Calculated properties

| crystal | space group | theory | result |
|---|---|---|---|
| La3Ir | Cmcm | DFT-r2SCAN | density 7.91 g/cm3 |
| Co2(OH)3Br | C2/m | r²SCAN+U | depth of the opposite-spin VBM below the overall VBM 0.41 eV; conduction band edge splitting ΔEc between spin channels 0.01 eV |